First-principles data

* SnPtLi2 in F-43m, no. 216, (331) face: DFT-r2SCAN surface energy 0.89 J/m2
* InZn8LiSe7S3 in P2/m, no. 10: r2SCAN+rVV10 density 4.84 g/cm³, energy above competing phases 41 meV/atom, cohesive energy 3.16 eV/atom
* Cd13Mg4Sr7As16 in P-3m1, no. 164: r2SCAN+rVV10 density 5.60 g/cm³, energy above competing phases 21 meV/atom, cohesive energy 2.96 eV/atom
* MnScN2 in C2/m: DFT-r2SCAN density 5.03 g/cm³, cohesive energy 5.55 eV/atom
* Ac6BaSb4Te2Se in I4/mmm, no. 139: r2SCAN+rVV10 shear modulus 29 GPa, Young's modulus 74 GPa
* sodium orthotantalate (Na3TaO4) in P4122, no. 91: DFT-r2SCAN bulk modulus 78 GPa
* Bi10Ti6La2Na in Fmmm, no. 69, (001) face: r2SCAN+rVV10 work function 3.45 eV
* CdAl2SiAs4 in I-4: r2SCAN+rVV10 volume 23.2 Å³/atom
* W2Y5O12 in C2/m, no. 12: r2SCAN+U bulk modulus 173 GPa
* Ce3La6N10 in Cm, no. 8: DFT-r2SCAN shear modulus 29 GPa, Young's modulus 80 GPa
* CuPd2Ta in P4/mmm, no. 123: DFT-r2SCAN shear modulus 70 GPa, Young's modulus 188 GPa
* V3Zn4Mg24CuO32 in Immm, no. 71: r2SCAN+U (remark: the magnetic order is undecided) magnetic moment 0.03 μB/atom